Crystal & Symmetry & System & Method & Remark & Result \\
\hline
AlBrCl* dissociation to AlBr* + Cl* on the (110) face of Al-terminated D0₂₃ (ZrAl3-type) ZrAl$_3$ & - & - & rev-vdW-DF2 & this method puts whole depositions too far uphill & reaction energy with each species adsorbed separately 0.11 eV \\
MgO & Fm-3m & interstitial O, charge +1, C2h symmetry, local vibrational mode: the only one, mainly a stretch of O-O & RPBE at r2SCAN's lattice & its lab check passed, but had no case like this & mode frequency (harmonic) 1077 1/cm \\
a-Ga$_2$O$_3$ & - & O atom (bonded to 3 Ga; 3.38 Å from the defect) at an O vacancy holding two H (charge 0; as two H on metals; the missing O was bonded to 3 Ga; nearest metals Ga at 1.6 Å, Ga at 2.0 Å, Ga at 2.1 Å, Ga at 3.0 Å and Ga at 3.6 Å) & LAK on r2SCAN geometries & such values missed their lab check; a learned potential made the glass & ¹⁷O quadrupole coupling C_Q (eQV_zz/h) 5.26 MHz \\
gas-phase conversion of TiCl$_4$ to TiBrCl$_3$ via protonolysis by HBr with release of HCl & - & - & ωB97X-D3(BJ) & - & Ti-Br bond length in the first product (bond formed by the reaction) 2.30 Å; first-product Mayer bond order for the newly created Ti–Br bond 1.21; partial atomic charge (Hirshfeld) on Ti in product 1 0.39 e; H-Cl distance (new bond, second product) 1.28 Å; Mayer bond order between the newly bonded H and Cl atoms in the second product 0.99 \\
(101) surface of α-cristobalite SiO$_2$ with a single-silanol density of 4.9 nm⁻² & - & N atom (in a molecule with no bond to the surface; bonded to 2 C and Si; accepting an H bond from O) of intact adsorbed SiH3(NEt2), coverage 0.61 per nm² & PBEsol ΔSCF on r2SCAN+rVV10 geometries & its lab check passed, but had no case like this & E$_B$(N 1s) (adsorbate-free surface E$_{vac}$ = 0, calibrated to one experimental line) 404.55 eV \\
aqueous cleavage of the Si-Si bond of SiF-Si across the dimer of a nine-atom cage cut from Si(100) and capped with H (a cluster model of silicon) by water & - & 3 further explicit waters, in pure water, associative path & ωB97M-V/C-PCM//B3LYP-D4 & this method missed its lab check; the change with temperature is unreliable & log10 k (Eyring, per bond, k in s⁻¹, 80 °C, pure water) -1.5; log10 k (Eyring, per bond, k in s⁻¹, 160 °C, pure water) -0.5 \\
the aqueous cleavage of the In-N bond of InCl2(H2O)-NHIn(OH)2(H2O) (a cluster model of InN) by HF with H3O⁺ & - & 3 further explicit waters, etchant at 1 mol/L, its parts already together, a path on which the metal first binds the new group & r2SCAN-D4/SMD//B3LYP-D4 & this method missed its lab check; the metal has fewer neighbors than in many solids, so may react far more easily than its film; the metal may hold too few waters; ωB97M-V's barriers on metals are below measured ones; forms with a further bridge, which can be much lower, were left out & Gibbs free energy barrier at 25 °C (largest rise from the reactants or any preceding minimum) 61.1 kJ/mol; log10 of the Eyring rate constant per bond (s⁻¹) at 25 °C and 1 M preassociated etchant 2.1 \\
a shorted capacitor of polar (Pca21) HfO2 (001) between Si-ended WSi2(001) electrodes & - & 8 cation planes thick, tetragonal WSi2 strained to fit the film, abrupt single-domain model, polarization counted from cubic fluorite, polarized from bottom to top, with one O moved from the film's outermost layer into the electrode at the top interface, one per 52 Å², neutral cell & LDA on r2SCAN+rVV10 geometries & the same calculation in r2SCAN+rVV10 missed its lab check & O transfer energy from the film into the electrode 4.02 eV \\
the reaction Ir(EtCp)(chd)* + O* → Ir(cyclo[CH2CHCHCHCHCH])(EtCp)* + OH* on Ir(211) precovered with 7.7 O per nm² & - & 1.82 nm² cell, chd: 1,3-cyclohexadiene & rev-vdW-DF2 & this method missed its lab check on clean surfaces' barriers; an adsorbate's ring lies on the surface, and has nearly left its metal & E$_a$ relative to separately adsorbed reactants 1.23 eV \\
a Si vacancy with added 3 H near the interface of Si3N4 on Si(001) & - & 1.2 Å into the Si from interface 1 & HISS & one site in one model; a nearby site is lower; a lower state of another sort isn't counted; includes a wider rearrangement of the stack; its depth differs with its charge; the same calculation in HSE06 missed its lab check & E$_t$ − E$_v$ (+1/0), Si 0.18 eV \\
Al$_3$Ru$_2$ & I4/mmm, No. 139 & substitutional Zn impurity at the Ru site & PBEsol on r2SCAN geometries & not checked against measurements & defect formation energy of dissolved Zn, chemical potentials fixed by bulk Zn and bulk Ru 1.48 eV \\
monoclinic HfO2 & P21/c & Al on Hf's site next to W on Hf's site, charge -1, spin 1, about C1 symmetry, nucleus: Hf with 7 O at 2.03 to 2.27 Å, 3.3 Å from the atom with the most spin & DD-PBE0 on HSE06 geometries & - & local spin population from Voronoi analysis 0.003 electrons \\
A-type La$_2$O$_3$ & - & substitutional N impurity at the O site, net spin 1 μB at charge +6 and 0 μB at charge +5, in a metastable form at charge +5 & DD-r2SCAN & it has rearranged away from the named sites; one charge is never the lowest (negative U); an unsure charge correction; the host also self-traps holes; from an extrapolated curve; such barriers missed their lab check, and real ones can be far lower & classical barrier for hole capture at charge state +5 (configuration-coordinate diagram) 0.10 eV; Marcus barrier for valence-band hole capture by the +5 charge state 0.11 eV \\
Ni & Fm-3m, No. 225 & suspended (111)-oriented film, 1 nm in thickness,, 5 atomic layers, 300 K, current along [10-1], by projection on atomic spheres & DFT-PBEsol & - & G$_{layer}$/G$_{total}$ (ballistic, layer 1 from the top) 21.7 %; G$_{layer}$/G$_{total}$ (ballistic, layer 2 from the top) 19.6 %; G$_{layer}$/G$_{total}$ (ballistic, layer 3 from the top) 17.4 % \\
solid Ni(C8H16N3S2)2 (C8H16N3S2 has SMILES CCN(CC)C([S-])=NC(=S)N(C)C) & - & molecular crystal, space group P21/c, 2 formula units per primitive cell & rev-vdW-DF2 & this method missed its lab check on differences between like compounds & ΔZPVE (solid → vapor) -7.0 kJ/mol \\
H$_3$PO$_4$-mediated Hf–O bond scission in the HfO$_2$ model cluster Hf(OH)F$_2$-OHf(OH)$_3$ in water & - & 3 further explicit waters, etchant at 1 mol/L, a path on which the metal first binds the new group & PBE0-D3(BJ)/SMD//B3LYP-D4 & this method missed its lab check; the metal has fewer neighbors than in many solids, so may react far more easily than its film; the metal may hold too few waters; ωB97M-V's barriers on metals are below measured ones; forms with a further bridge, which can be much lower, were left out & effective activation Gibbs energy at 25 °C (maximum rise above the lowest preceding minimum, reactants and off-path minima included) 48.5 kJ/mol; log10(k$_{Eyring}$/s⁻¹) per bond at 25 °C with 1 mol/L etchant 4.3 \\
freestanding (-111)-oriented monoclinic Hf$_{0.5}$Zr$_{0.5}$O$_2$ (P21/c) thin film with a thickness of 6 cation layers & - & Hf and Zr in alternate planes, bare, doped with 1 Ti for Hf per 44 Å² cell, dopants in the middle layers & r2SCAN+rVV10 & not checked against measurements & mean doping-induced bond-vector change in cation layer 1 from the surface, averaged over both faces 0.01 Å; mean doping-induced bond-vector change in cation layer 2 from the surface, averaged over both faces 0.03 Å; mean doping-induced bond-vector change in cation layer 3 from the surface, averaged over both faces 0.05 Å \\
SiCl$_4$ adsorbed on Co/Si-terminated CoSi(100) precovered with 3.2 Me-amd per nm² & - & 1.56 nm² cell, Me-amd: N,N'-dimethylacetamidinate & RPBE//rev-vdW-DF2 & the same calculation in rev-vdW-DF2 missed its lab check on clean surfaces; the layer has a lower arrangement that the search missed; the clean surface's cell may differ in width; it binds differently on the clean surface & weakening of adsorption relative to the clean surface (positive if weaker) -0.28 eV \\
MoO$_2$I$_2$* dissociation to MoO$_2$I* + I* on CO/Mo(110) with 10.7 CO species/nm² & - & 1.12 nm² cell & harmonic transition-state theory on RPBE//rev-vdW-DF2 & the layer rearranges into a higher form than its reference, and a lower one may exist; the barrier may be too high, as the path starts above the reactants' lowest state; the saddle has no imaginary mode on a rigid slab; may be too fast, as any rise to the separated fragments isn't counted; the reactant is unbound in this method, so this means little & base-10 logarithm of the forward reaction rate constant in s⁻¹ at 200 °C -1.0; base-10 logarithm of the forward reaction rate constant in s⁻¹ at 300 °C 1.3; base-10 logarithm of the forward reaction rate constant in s⁻¹ at 400 °C 3.0 \\
bare TiN(100) surface & - & reaction AlMe2(OiPr) → AlMe(OiPr)* + Me* (dissociative adsorption), 1.16 nm² cell & r2SCAN+rVV10 & its electronic state is in doubt & net charge of the reacting Ti atom from Bader analysis of the transition state 1.94 e; net charge of the reacting Al atom from Bader analysis of the transition state 2.42 e; net charge of the reacting C atom from Bader analysis of the transition state -0.40 e \\
4H-SiC & - & substitutional Sc impurity at the Si site paired with a substitutional vanadium impurity at the Si site, 4H polytype, charge 0, on the Si site with 4 C at 1.88 to 1.89 Å and the Si site with 4 C at 1.89 to 1.90 Å, atom: V with 4 C at 1.83 to 1.96 Å, part of the defect & HSE06 ΔSCF on r2SCAN geometries & such values missed their lab check, which had only other elements & core-level V 2p binding-energy shift relative to vanadium (V, not a vacancy) on Si's site at charge +1 -0.71 eV \\
SiH$_3$SiH$_2$–H bond-breaking step Si$_2$H$_6$* → SiH$_3$SiH$_2$* + H* on Si-terminated Mo$_3$Si(110) with 3.7 N(CH$_3$)$_2$ nm⁻² preadsorbed & - & 1.35 nm² cell & rev-vdW-DF2 & this method missed its lab check on clean surfaces' barriers; the layer rearranges into a higher form than its reference, and a lower one may exist; an adsorbate has partly split; an adsorbed state may be short-lived; the saddle has no imaginary mode on a rigid slab; the search may have missed a lower arrangement of the layer & barrier height from the adsorbed reactant to the transition state 0.19 eV \\
amorphous In-Zn oxide (In:Zn = 2:1) & - & In atom (bonded to 5 O at 2.06 to 2.30 Å), defect-free, quenched sample 8 & HSE06 on r2SCAN geometries & such values missed their lab check, which had only other elements; a learned potential made the glass & nuclear quadrupole interaction constant C_Q(¹¹⁵In) -139 MHz \\
ScAl & Pm-3m & dissolved Li, rich limits set by the pure elements or spontaneous vacancies, ignoring other compounds & DFT-r2SCAN & this method missed its lab check; this route is in doubt & equilibrium activation energy Q for diffusion via Sc vacancies in the Sc-rich limit, measured from its lowest-energy site 4.01 eV; activation energy for Al-vacancy-mediated diffusion at equilibrium under Sc-rich conditions, referenced to the most stable site 3.43 eV; activation energy for Sc-vacancy-mediated diffusion at equilibrium under Al-rich conditions, referenced to the most stable site 1.99 eV; equilibrium activation energy Q for diffusion via Al vacancies in the Al-rich limit, measured from its lowest-energy site 5.35 eV \\